{"compound": "clean (001)-oriented monoclinic HfO₂ surface", "system": "intact adsorbed SiH4, coverage 0.95 × 10¹⁴ cm⁻²", "method": "r2SCAN on r2SCAN+rVV10 geometries", "remark": "the surface is metastable, as it has a lower form; at best metastable, as a reacted form is lower; a bond of the surface opens", "ΔE_vac relative to the adsorbate-free surface [eV]": -0.07}
{"compound": "hydroxylated monoclinic ZrO₂(1̄11) surface (4.5 bridging OH/nm²)", "system": "intact adsorbed HNMe2, coverage 0.75 × 10¹⁴ cm⁻²", "method": "r2SCAN on r2SCAN+rVV10 geometries", "ΔE_vac relative to the adsorbate-free surface [eV]": -0.38}
{"compound": "clean (101̄0) surface of β-Si₃N₄", "system": "intact adsorbed BCl3, coverage 0.76 × 10¹⁴ cm⁻²", "method": "r2SCAN on r2SCAN+rVV10 geometries", "remark": "at best metastable, as a reacted form is lower; a bond of the surface opens", "ΔE_vac relative to the adsorbate-free surface [eV]": -0.74}
{"compound": "hydroxylated ZnO(101̄0) surface of wurtzite with 3.0 terminal OH, 3.0 bridging OH and 3.0 H₂O molecules per nm²", "system": "adsorbed product of the step O-H* + SiH2(NEt2)2 → O-SiH2(NEt2)* + HNEt2, coverage 0.75 × 10¹⁴ cm⁻²", "method": "r2SCAN on r2SCAN+rVV10 geometries", "remark": "the product may have lower forms", "ΔE_vac relative to the adsorbate-free surface [eV]": 0.10}
{"compound": "clean hexagonal La₂O₃(0001)", "system": "intact adsorbed acetylacetone (enol), coverage 0.83 × 10¹⁴ cm⁻²", "method": "r2SCAN on r2SCAN+rVV10 geometries", "remark": "at best metastable, as a reacted form is lower", "ΔE_vac relative to the adsorbate-free surface [eV]": 0.12}
{"compound": "α-cristobalite SiO2(101) with 4.9 single silanols per nm²", "system": "intact adsorbed Y(EtCp)3, coverage 0.61 per nm²", "method": "r2SCAN on r2SCAN+rVV10 geometries", "ΔE_vac relative to the adsorbate-free surface [eV]": -0.18}
{"compound": "bare GaN(10-10)", "system": "intact adsorbed SiMe3Cl, coverage 1.01 per nm²", "method": "r2SCAN on r2SCAN+rVV10 geometries", "remark": "at best metastable, as a reacted form is lower", "ΔE_vac relative to the adsorbate-free surface [eV]": -1.10}
{"compound": "hydroxylated MgO(111) surface with 13.1 bridging OH groups per nm²", "system": "reacted HBr (split into Br (with no bond to the surface) and H (on O)), coverage 1.09 × 10¹⁴ cm⁻²", "method": "r2SCAN on r2SCAN+rVV10 geometries", "remark": "other products may be lower", "ΔE_vac relative to the adsorbate-free surface [eV]": 2.56}
{"compound": "bare AlN(10-10)", "system": "reacted Hf(NEtMe)4 (split into C9H24HfN3 (on Al and N) and C3H8N (on Al)), coverage 0.59 per nm²", "method": "r2SCAN on r2SCAN+rVV10 geometries", "remark": "other products may be lower", "ΔE_vac relative to the adsorbate-free surface [eV]": -0.97}
{"compound": "bare β-Ga2O3(010)", "system": "intact adsorbed MoF6, coverage 0.73 per nm²", "method": "r2SCAN on r2SCAN+rVV10 geometries", "remark": "the surface is metastable, as it has a lower form; partly dissociated, with a bond stretched by over 18%; at best metastable, as a reacted form is lower; a bond of the surface opens", "ΔE_vac relative to the adsorbate-free surface [eV]": 0.70}
{"compound": "uncovered (111) face of Y₂O₃ in its bixbyite form", "system": "intact adsorbed MoO2Cl2, coverage 0.52 × 10¹⁴ cm⁻²", "method": "r2SCAN on r2SCAN+rVV10 geometries", "remark": "partly dissociated, with a bond stretched by over 18%; at best metastable, as a reacted form is lower", "ΔE_vac relative to the adsorbate-free surface [eV]": 0.70}
{"compound": "clean GaAs(110) slab", "system": "adsorbed atomic O, coverage 0.74 × 10¹⁴ cm⁻²", "method": "r2SCAN on r2SCAN+rVV10 geometries", "remark": "a bond of the surface opens", "ΔE_vac relative to the adsorbate-free surface [eV]": 0.10}
{"compound": "pristine (0001) facet of α-phase Al₂O₃", "system": "intact adsorbed CH2, coverage 0.73 × 10¹⁴ cm⁻²", "method": "r2SCAN on r2SCAN+rVV10 geometries", "ΔE_vac relative to the adsorbate-free surface [eV]": 0.02}
{"compound": "pristine p(2×2)-reconstructed Ge(100) with buckled dimers", "system": "intact adsorbed CoCp(CO)2, coverage 0.78 × 10¹⁴ cm⁻²", "method": "r2SCAN on r2SCAN+rVV10 geometries", "ΔE_vac relative to the adsorbate-free surface [eV]": -1.07}
{"compound": "Si(110), with one H on each top Si atom", "system": "reacted N2O (split into N2 (with no bond to the surface) and O (on Si)), coverage 0.80 per nm²", "method": "r2SCAN on r2SCAN+rVV10 geometries", "remark": "other products may be lower", "ΔE_vac relative to the adsorbate-free surface [eV]": 0.10}
{"compound": "bare InP(110)", "system": "reacted SiCl4 (split into Cl3Si (on P) and Cl (on In)), coverage 0.68 per nm²", "method": "r2SCAN on r2SCAN+rVV10 geometries", "remark": "other products may be lower", "ΔE_vac relative to the adsorbate-free surface [eV]": 0.28}
{"compound": "fluorinated anatase TiO2(101), with 5.2 terminal F and 5.2 bridging F per nm²", "system": "intact adsorbed HCOOH, coverage 0.86 per nm²", "method": "r2SCAN on r2SCAN+rVV10 geometries", "ΔE_vac relative to the adsorbate-free surface [eV]": -0.72}